{"formula": "Li2Ni2BiO6", "sg": "C2221", "xc": "PBE+U", "net magnetization [μ_B/atom]": 0.3}
{"formula": "Co3Rh", "sg": "Cmmm, no. 65", "case": "(010) biaxial strain, ε = +1.6%", "xc": "revPBE", "net magnetization [μ_B/atom]": 1.5}
{"formula": "Cr3TiO6", "sg": "R3, no. 146", "xc": "DFT-LDA", "net magnetization [μ_B/atom]": 0.2}
{"formula": "CoFeB2", "sg": "Pmn2_1, no. 31", "case": "(010) biaxial strain, ε = -1.5%", "xc": "DFT (PBE)", "net magnetization [μ_B/atom]": 0.3}
{"formula": "Ni3SO6", "sg": "R3", "case": "spins ferromagnetic", "xc": "PBEsol+U", "net magnetization [μ_B/atom]": 0.6}
{"formula": "Mn9B2Ge4", "sg": "I-42m, no. 121", "xc": "DFT (PBE)", "net magnetization [μ_B/atom]": 0.8}
{"formula": "VWO5", "sg": "Amm2", "case": "on the lattice of IrWO5", "xc": "DFT (PBEsol)", "net magnetization [μ_B/atom]": 0.1}
{"formula": "α-MnS", "sg": "Fm-3m", "case": "on the lattice of MnSe", "xc": "DFT (PBEsol)", "remark": "doubtful", "net magnetization [μ_B/atom]": 2.4}
{"formula": "MnGeO3", "sg": "R3c", "case": "at 2.5 GPa", "xc": "mBJ", "remark": "not the ground state", "net magnetization [μ_B/atom]": 1.0}
{"formula": "B2 NiMn", "case": "(110) biaxial strain, ε = -1.2%", "xc": "DFT (PBEsol)", "remark": "not the ground state", "net magnetization [μ_B/atom]": 0.0}
{"formula": "GdNaSSe", "sg": "R3m, no. 160", "case": "+3% (0001) biaxial strain, out-of-plane dimension fixed", "xc": "DFT (PBEsol)", "net magnetization [μ_B/atom]": 1.8}
{"formula": "CoBC", "sg": "P-6m2, no. 187", "case": "external pressure of 3 GPa", "xc": "DFT (PBE)", "net magnetization [μ_B/atom]": 0.5}
{"formula": "TiTaO4", "sg": "Cmmm", "xc": "DFT (PBEsol)", "net magnetization [μ_B/atom]": 0.1}
{"formula": "Mn2Cd2SeTe3", "sg": "P3m1, no. 156", "case": "uniaxial strain ε = +1% along [1-100]", "xc": "DFT (PBE)", "net magnetization [μ_B/atom]": 1.2}
{"formula": "Cr6Li2NaO12", "sg": "P-3, no. 147", "xc": "PBE+U", "net magnetization [μ_B/atom]": 0.7}
{"formula": "VLi8O6", "sg": "R-3, no. 148", "xc": "DFT (PBE)", "net magnetization [μ_B/atom]": 0.1}
{"formula": "AlMn3", "sg": "Fm-3m, no. 225", "xc": "DFT (PBEsol)", "remark": "not the ground state", "net magnetization [μ_B/atom]": 0.6}
{"formula": "CuMgO2", "sg": "R-3m, no. 166", "xc": "DFT (PBEsol)", "net magnetization [μ_B/atom]": 0.0}
{"formula": "B2 RhMn", "xc": "DFT (PBEsol)", "net magnetization [μ_B/atom]": 2.0}
{"formula": "CoAlY2O6", "sg": "P-6m2, no. 187", "xc": "DFT (PBE)", "remark": "not the ground state", "net magnetization [μ_B/atom]": 0.2}
{"formula": "PdCo", "sg": "P-6m2, no. 187", "xc": "r2SCAN meta-GGA", "net magnetization [μ_B/atom]": 1.2, "measured": "PdCo (phase not stated): saturation moment per atom = 1.16 μB"}
{"formula": "Ni4N", "sg": "Pm-3m", "case": "+0.5% biaxial strain in the (110) plane", "xc": "DFT (PBE)", "net magnetization [μ_B/atom]": 0.4}
{"formula": "chromium silicon telluride", "case": "ultrathin sheet, biaxial strain ε∥ = +3%", "xc": "DFT-LDA", "net magnetization [μ_B/atom]": 0.6}
{"formula": "NiCo2Ru3", "sg": "P-3m1, no. 164", "case": "constrained to the Fe3Co2Ni lattice", "xc": "optB86b-vdW", "net magnetization [μ_B/atom]": 0.4}